Calculated properties

According to r²SCAN, the (110) surface of Cd2Ru2O7 (space group Fd-3m) has a surface formation energy of 1.32 J m⁻².

At the r²SCAN level, the (011̄2) surface of Au₅In (space group R32, #155) shows a surface formation energy of 0.79 J m⁻².

At the r²SCAN level, the (015) surface of Hf₃Ni₄Ge₄ (space group Immm, #71) (NSP calculation) shows a surface formation energy of 1.85 J m⁻².

At the r²SCAN level, the (100) surface of YRhGe2 (space group Immm) shows a surface formation energy of 1.50 J m⁻².

According to r²SCAN, the (001) surface of Tl2ZrTe3 (space group P21/m) has a surface formation energy of 0.12 J m⁻².

At the r²SCAN level, the (010) surface of Sc3CuN (space group Imma) shows a surface formation energy of 1.53 J m⁻².

At the r²SCAN level, the (211) surface of Zr3Al3N (space group Fd-3m) shows a surface formation energy of 1.82 J m⁻².

At the r²SCAN level, the (0001) surface of BiCo₂O₆ (space group P3̄1m, #162) shows a surface formation energy of 0.68 J m⁻².

According to r²SCAN, the (100) surface of spinel Ni₂GeO₄ (remark: may be polar) has a surface formation energy of 1.49 J m⁻².

According to r²SCAN, the (210) surface of LaPt₂Zn₉ (space group I4₁/amd, #141) has a surface formation energy of 1.18 J m⁻².

According to r2SCAN+rVV10, the (101) surface of BaSc₂Te₄ (space group Pnma, #62) has a surface formation energy of 0.67 J m⁻².

According to r²SCAN, the (112) surface of ordered Hf₁.₅Zr₀.₅N (space group C2/m, #12) has a surface formation energy of 1.78 J m⁻².

According to r²SCAN, the (001) surface of CaGeO3 perovskite (space group Pnma) has a surface formation energy of 1.33 J m⁻².

According to r²SCAN, the (101̄) surface of HfZr₅C₅ (space group Cm, #8) has a surface formation energy of 1.86 J m⁻².

According to r²SCAN, the (010) surface of γ-Ca₂SiO₄ (space group Pnma, #62) has a surface formation energy of 1.08 J m⁻².

According to r2SCAN+rVV10, the (102) surface of AgCd₂AlTe₄ (space group I4̄, #82) has a surface formation energy of 0.41 J m⁻².

According to r²SCAN, the (310) surface of Hf₂TcGa₂ (space group P4/mbm, #127) has a surface formation energy of 2.16 J m⁻².

At the r²SCAN level, the (112) surface of Ti5In2 (space group C2/m) shows a surface formation energy of 1.55 J m⁻².

According to r²SCAN, the (170) surface of MgZn4O5 (space group Cmc21) has a surface formation energy of 1.22 J m⁻².

According to r²SCAN, the (011̄) surface of Zr₇GeO₁₆ (space group P1, #1) has a surface formation energy of 1.26 J m⁻².

According to r²SCAN, the (130) surface of Ni₂HfGe (space group Cmcm, #63) (NSP calculation) has a surface formation energy of 1.93 J m⁻².

According to r²SCAN, the (112̄1) surface of ordered Mg₀.₇₅Zn₀.₂₅S (space group P3m1, #156) has a surface formation energy of 0.75 J m⁻².

According to r²SCAN, the (010) surface of SrGa₂O₄ (space group P2₁, #4) has a surface formation energy of 1.29 J m⁻².

According to r²SCAN, the (102) surface of NdTa₃O₉ (space group P2₁/m, #11) has a surface formation energy of 1.05 J m⁻².